Computed values

Q: What does HSE06//r2SCAN+rVV10 give for the AlN (0001) face bearing H2O on one in four first-layer Al atoms and OH on all the others, once it has adsorbed 2.0 HCl/nm² (1.00 nm² cell) (remark: a rebuilt layer, which a real surface needn't reach; the polar slab has an unscreened field; the starting surface has a lower form)?
A: The change in the vacuum level from the unmodified surface, with potentials aligned deep in the slab is 1.29 eV.

Task: estimate the r2SCAN ΔSCF on r2SCAN+rVV10 geometries result for a C atom (in C6H18HfN3; bonded to 3 H and N; C-N 1.44 Å) of the adsorbed product of the step Hf(NMe2)4 → Hf(NMe2)3* + NMe2* on pristine Ta(110) (coverage 0.81 per nm²) (remark: not checked against measurements; the product may have lower forms; the hole is probably overscreened in this small cell; a charge-transfer final state, so the main line may lie higher).
Answer: core-level C 1s binding-energy shift (relative to C bonded to 3 H and N in gaseous Hf(NMe2)4, a mean over 8 such atoms, after adding the adsorbate-free surface's work function) -0.24 eV and final-state (screening) part of the C 1s shift (relative to C bonded to 3 H and N in gaseous Hf(NMe2)4, a mean over 8 such atoms, after adding the adsorbate-free surface's work function) -1.69 eV

Task: estimate the harmonic transition-state theory on RPBE//rev-vdW-DF2 result for the reaction Ir(CH2CHCH2)(CO)3* → Ir(CO)3* + CH2CHCH2* on Ir(211) precovered with 2.2 CH2CHCH2 per nm² (1.82 nm² cell) (remark: only an estimate, as no saddle converged; may be too fast, as any rise to the separated fragments isn't counted).
Answer: log10 of the reactive sticking coefficient at 300 °C, neglecting site blocking by the layer -5.3

Task: estimate the harmonic transition-state theory on optB88-vdW//rev-vdW-DF2 result for H loss from SiH4* to give SiH3* and H* on the Si-terminated (112) facet of tetragonal-phase MoSi2 already carrying 8.1 Cl adatoms per nm² (1.24 nm² cell) (remark: the same calculation in rev-vdW-DF2 missed its lab check on clean surfaces' barriers; the surface itself rearranges; the layer has a lower arrangement that the search missed; the layer rearranges into a higher form than its reference, and a lower one may exist; may include a further rebuilding of the surface; a lower path, on which other bonds change too, may exist).
Answer: log₁₀ of the forward rate constant kf (s⁻¹) at 200 °C -3.8, log₁₀ of the forward rate constant kf (s⁻¹) at 300 °C -1.2 and log₁₀ of the forward rate constant kf (s⁻¹) at 400 °C 0.6

Q: What does DFT-HSE06 give for a missing O atom adjacent to a Ga atom occupying a Ti lattice site (VO–GaTi) in rutile (titania) (charge +2, spin 1/2, about C1 symmetry, nucleus: Ti with 6 O at 1.87 to 2.14 Å, 2.14 Å from the atom with the most spin)?
A: The p-orbital spin population in the atom's PAW sphere is -0.003 electrons and the Nd↑ − Nd↓ in the atom's PAW sphere is -0.018 electrons.

Task: estimate the DFT-r2SCAN result for an O atom (bonded to 3 Ga; 2.81 Å from the defect) at an O vacancy holding one H (charge +1; as H on metal; the missing O was bonded to 3 Ga; nearest metals Ga at 1.9 Å, Ga at 2.2 Å, Ga at 2.6 Å, Ga at 2.7 Å and Ga at 2.9 Å) in glassy Ga2O3 (remark: such values missed their lab check; a learned potential made the glass).
Answer: ¹⁷O C_Q 3.50 MHz and quadrupolar asymmetry parameter ηQ 0.10

Task: estimate the DFT-PBEsol result for the band of the O-H stretch of weakly hydrogen-bonded OH bonded to two Hf (the higher in wavenumber of 2 such; one mode per cell) at the reacting site before the step O-HfCl3* + H2O → O-HfCl2(OH)* + HCl (earlier: HfCl4 binds at O-H and loses Cl as HCl) on a-HfO2 with 6.7 surface OH sites per nm² (1.2 nm² cell) (remark: not checked against measurements; one small patch, and a learned potential made the glass; rough, from few k-points).
Answer: infrared intensity per cell, sum of the two in-plane polarizations 310 km/mol

Q: What does PBEsol on r2SCAN+rVV10 geometries give for a cell of 16 ZnO formula units in the NaCl structure with 1 Be substituting for Zn (stress-free, space group R3m, pseudocubic axes a ≤ b ≤ c) (remark: this method missed its lab check)?
A: The ion-clamped dielectric constant in the a direction is 5.22, the electronic dielectric constant ε∞ along b is 5.22 and the c-axis electronic dielectric constant is 5.22.

Task: estimate the rev-vdW-DF2 result for CH3CHOH adsorbed on Rh(111) precovered with 1.3 hfac per nm² (1.57 nm² cell, hfac: hexafluoroacetylacetonate) (remark: this method missed its lab check on clean surfaces).
Answer: energy of formation from CH4(g), H2O(g) and H2(g) 1.00 eV

Task: estimate the DFT-r2SCAN result for an O atom (bonded to 3 In and 1 Zn; 3.42 Å from the defect) at an O vacancy (charge +2; the missing O was bonded to 1 In and 2 Ga; nearest metals Ga at 2.0 Å, In at 2.1 Å, In at 2.8 Å, Ga at 3.0 Å and Ga at 3.1 Å) in amorphous InGaZnO4 (cooled at 270 K/ps) (remark: not checked against measurements; a learned potential made the glass; without the cell's charged background, about 0.2 eV higher per unit of positive charge; with the core hole its sign may differ).
Answer: ΔEB(O 1s, initial state) with respect to the pristine-film O average 0.43 eV and initial-state contribution to the O 1s binding energy shift, referenced to the same atom with no defect present -0.04 eV

Q: What does DFT-r2SCAN give for a Cu atom occupying a Zn lattice site (CuZn) in zinc-blende ZnS (net spin 1 μB at charge 0 and 0 μB at charge -1) (remark: such energies were too low in their lab check)?
A: The vertical transition energy for radiative electron capture, initial charge state 0 is 1.79 eV, the E_abs for electron photoemission to the conduction band from q = -1 (vertical) is 2.18 eV, the vertical transition energy for radiative hole capture, initial charge state -1 is 0.53 eV and the vertical optical transition energy for hole ionization at q = 0 is 0.92 eV.

Q: What does DFT-HSE06 give for a Sc atom occupying a Zr lattice site adjacent to an Al atom occupying a Zr lattice site (ScZr–AlZr) in monoclinic zirconium oxide (P2_1/c) (charge -1, spin 1/2, about C1 symmetry, nucleus: Zr with 7 O at 2.05 to 2.30 Å, 4.76 Å from the atom with the most spin) (remark: this charge is never the stable one; the isotropic part lacks core polarization)?
A: The b(⁹¹Zr) (axial hf coupling, A∥ = a + 2b) is -0.46 MHz.